When Si: silicon with 1 Ga, 1 N and 2 H added, and 1 Si removed, structure ee28ef is calculated with r²SCAN, the energy relative to the starting structure is -3.45 eV.
We ran PBEsol on SiC: 4H-SiC with 2 N added and 3 C removed, in charge state +2, structure d0c55e and found that its energy relative to the starting structure is 0.30 eV.
When HfO2: monoclinic HfO2 with 1 Si and 2 H added, and 1 Hf and 1 O removed, in charge state −2, structure bccb1b is calculated with PBEsol, the energy relative to the starting structure is -2.07 eV.
When InP: the InP(110) surface with 1 Cl, 1 S and 2 H added, structure d870d7 is calculated with r²SCAN, the energy relative to the starting structure is -1.10 eV.